Computed values

According to r²SCAN, Sc2In2Ta2N3 in P-3m1 has a formation energy per atom of -1.25 eV per atom.
At the r²SCAN+rVV10 level, actinium iodide in P6_3/m shows a formation energy per atom of -1.84 eV per atom.
According to r²SCAN, Sc5O7 in C2/m has a formation energy per atom of -3.69 eV per atom.
According to r²SCAN+rVV10, Sr2Pa2O7 in Fd-3m has a formation energy per atom of -3.69 eV per atom.
According to r²SCAN+rVV10, SiSF2 in Amm2 has a formation energy per atom of -2.37 eV per atom.
At the r²SCAN level, Mo12Ge12Si12H in Pm (spin polarisation off) shows a formation energy per atom of -0.28 eV per atom.
According to revTPSS, NaAuIn3Pb in Cmcm has a formation energy per atom of -0.14 eV per atom.
At the r²SCAN level, FeNi5Si in P4/mmm shows a formation energy per atom of -0.20 eV per atom.
At the r²SCAN level, SrAg2O2 in P4_12_12 shows a formation energy per atom of -1.30 eV per atom.
At the r²SCAN+rVV10 level, Sr2Ag2SeSF2 in P4mm shows a formation energy per atom of -2.29 eV per atom.
At the HSE06 level, Si2(CN2)N2 in Aea2 shows a formation energy per atom of -0.69 eV per atom.
At the r²SCAN level, Cu6MnSb6SiF42 in R-3 shows a formation energy per atom of -2.32 eV per atom.